Computed values

a free-standing (010) film of 6 cation layers cut from polar orthorhombic (Pca21) HfO2, polar axis c, at -3% biaxial strain, bare / r2SCAN+rVV10 (remark: the same calculation in HSE06 missed its lab check; the k-mesh can miss a band edge) / ionisation energy (from the bulk band edge, mean of both faces) 8.13 eV
vacuum-separated ZrO2 (001) slab containing 6 cation layers and constructed from the monoclinic structure (space group P21/c), each face with 2 extra O in peroxide form per 27 Å² surface cell / HSE06 on r2SCAN+rVV10 geometries (remark: not checked against measurements; the k-mesh can miss a band edge) / ionisation energy (mean of both faces) 8.52 eV / electron affinity (mean of both faces) 4.19 eV / calculated band gap (counting any surface states) 4.33 eV
free-standing (011) slab of polar orthorhombic (Pca21) Hf0.5Zr0.5O2 with 8 cation layers, P ∥ c, alt. Hf/Zr planes, Cl⁻ ads. on (+) face, H⁺ ads. on (−) face, 1 each per 37 Å² / r2SCAN+rVV10 (remark: the same calculation in HSE06 missed its lab check; sensitive to the arrangement of H; the k-mesh can miss a band edge) / ionisation energy (from the bulk band edge, polarization's positive face) 8.80 eV / ionisation energy (from the bulk band edge, polarization's negative face) 6.14 eV